Calculated properties

| Compound | Case | Method | Remark | Orders of magnitude by which uptake on Ru(0001) is faster than on HfO2 at 150 °C |
|---|---|---|---|---|
| bare Ru(0001) vs. a-HfO2 (6.7 OH/nm²) | initial uptake of HfCl4 after the inhibitor trimethoxy(propyl)silane (100 Pa; a layer with a one-molecule gap in each cell wherever it stays), precursor at 10 Pa | transition-state theory on optB88-vdW//r2SCAN+rVV10 (no better than guessing on published processes) | r2SCAN+rVV10 missed its lab check on sticking probabilities; first steps on ideal surfaces, not a film's selectivity; one patch of a glass that a learned potential made; this approach missed its lab check on selectivity; uptake on Ru(0001) may be too high | 0.0 |